Calculated properties

r²SCAN with HSE06 band edges gives trigonal Rb2TbYO4 [P-3m1, no. 164] (remark: only lower bounds) a p type limit above valence band of 0.37 eV and a n type limit below conduction band of 1.32 eV.
r²SCAN with HSE06 band edges gives triclinic BaZnP2O7 [P-1, no. 2] (remark: only lower bounds) a p type limit above valence band of 1.16 eV.
r²SCAN+rVV10 with HSE06 band edges gives rhombohedral ScSiSe3 [R-3, no. 148] a p type limit above valence band of 0.70 eV and a n type limit below conduction band of -0.27 eV.
r²SCAN+rVV10 with HSE06 band edges predicts that zinc-blende CdSe [F-43m, no. 216] has a p type limit above valence band of -0.21 eV and a n type limit below conduction band of -0.91 eV.
r²SCAN with HSE06 band edges predicts that CsBa2Ta3O10 [P4/mmm] has a p type limit above valence band of 1.62 eV.
r²SCAN with HSE06 band edges predicts that monoclinic RhAs2 [P21/c, no. 14] has a p type limit above valence band of -0.90 eV and a n type limit below conduction band of -0.81 eV.
r²SCAN with HSE06 band edges gives triclinic HfTiO4 [P-1, no. 2] (remark: only lower bounds) a p type limit above valence band of 1.40 eV.
r²SCAN+rVV10 with HSE06 band edges predicts that SrIn2S4 [Fddd] (remark: only lower bounds) has a p type limit above valence band of 0.50 eV and a n type limit below conduction band of 0.08 eV.
r²SCAN with HSE06 band edges predicts that tetragonal Ba3In2O6 [I4/mmm, no. 139] has a p type limit above valence band of 0.45 eV and a n type limit below conduction band of -0.31 eV.
r²SCAN with HSE06 band edges predicts that half-Heusler TaCoSn [F-43m, no. 216] has a p type limit above valence band of 0.28 eV and a n type limit below conduction band of -0.34 eV.
r²SCAN+rVV10 with HSE06 band edges predicts that NbS3-I [P-1, no. 2] has a p type limit above valence band of 0.04 eV and a n type limit below conduction band of -0.28 eV.
r²SCAN with HSE06 band edges predicts that tetragonal ZnAl2GeN4 [I-42m, no. 121] has a p type limit above valence band of 2.06 eV and a n type limit below conduction band of 1.15 eV.
r²SCAN with HSE06 band edges gives monoclinic HfO2 a p type limit above valence band of 0.92 eV and a n type limit below conduction band of -0.11 eV.
r²SCAN+rVV10 with HSE06 band edges gives SrMg2Sb2 [P-3m1] a p type limit above valence band of -0.28 eV and a n type limit below conduction band of -0.35 eV.
r²SCAN with HSE06 band edges predicts that beta-BaCu4S3 (remark: The perfect crystal gains by a distortion that a defect or a carrier set off in another calculation, so it is probably unstable at 0 K, and these numbers are for the undistorted form) has a p type limit above valence band of -0.68 eV and a n type limit below conduction band of 0.57 eV.
r²SCAN with HSE06 band edges gives Ba2Mg(BO3)2 [R-3m] (remark: only lower bounds) a p type limit above valence band of 0.36 eV and a n type limit below conduction band of 1.85 eV.
r²SCAN with HSE06 band edges predicts that orthorhombic MgB7 [Imma, no. 74] has a p type limit above valence band of 0.06 eV and a n type limit below conduction band of 0.25 eV.
r²SCAN with HSE06 band edges gives Cu2InAlSe4 [I-42m] a p type limit above valence band of -0.22 eV and a n type limit below conduction band of 0.15 eV.
r²SCAN+rVV10 with HSE06 band edges predicts that cubic Cs2GeCl6 [Fm-3m, no. 225] (remark: only lower bounds) has a p type limit above valence band of 0.69 eV and a n type limit below conduction band of -0.57 eV.
r²SCAN with HSE06 band edges gives monoclinic Sr2InTaO6 [C2/m, no. 12] a p type limit above valence band of 1.90 eV and a n type limit below conduction band of 1.47 eV.
r²SCAN with HSE06 band edges gives ScAl3C3 [P63/mmc] a p type limit above valence band of -0.25 eV and a n type limit below conduction band of -0.94 eV.
r²SCAN with HSE06 band edges gives orthorhombic perovskite BaTiO3 (remark: By its imaginary polar vibration the perfect crystal would distort at 0 K, and these numbers are for the undistorted form) a p type limit above valence band of 1.04 eV and a n type limit below conduction band of -0.67 eV.
r²SCAN with HSE06 band edges predicts that rhombohedral AgTaO3 [R-3c, no. 167] has a p type limit above valence band of 0.96 eV and a n type limit below conduction band of 1.74 eV.
r²SCAN with HSE06 band edges predicts that orthorhombic GaVO4 [Cmcm, no. 63] has a p type limit above valence band of 1.55 eV and a n type limit below conduction band of 0.71 eV.